Simulation summary

monoclinic KNa₃Cu₂As₂ (Pm) was studied in PET-OMat-S (machine-learned potential), where its bulk elastic modulus equals 27 GPa.
Within MACE-MPA-0 (machine-learned potential), orthorhombic W₂CSi (Pmn2₁) is found to have a bulk elastic modulus of 236 GPa.
Within MACE-MPA-0 (machine-learned potential), Ta2HfSiC4 (P3m1) is found to have a bulk elastic modulus of 165 GPa.
tetragonal rubidium tellurate (I-42m) was studied in SevenNet-0+D3(BJ) (machine-learned potential), where its bulk elastic modulus equals 18 GPa.
Within LDA, cubic gold(I) nitride (Pm-3m) is found to have a bulk elastic modulus of 132 GPa.
tetragonal V₄MoAl (P4/mmm) was studied in HSE06, where its bulk elastic modulus equals 194 GPa.
Within PBEsol, Be2Zn3CdSe2Te4 (C2) is found to have a bulk elastic modulus of 56 GPa.
rhombohedral BaMgBiBr (R-3m) was studied in PBEsol, where its bulk elastic modulus equals 30 GPa.
Within LDA, rhombohedral GeSbSe₃ (R-3) is found to have a bulk elastic modulus of 35 GPa.
Within SevenNet-l3i5 (machine-learned potential), rhombohedral In₅Al₂As₄Sb₃ (R3m) is found to have a bulk elastic modulus of 46 GPa.
orthorhombic InGa₂NAs₂ (Imm2) was studied in PET-OMAD-S (machine-learned potential), where its bulk elastic modulus equals 81 GPa.
Within PBEsol, orthorhombic Cs₂Rb₂K₃NaS₄ (Fmm2) is found to have a bulk elastic modulus of 17 GPa.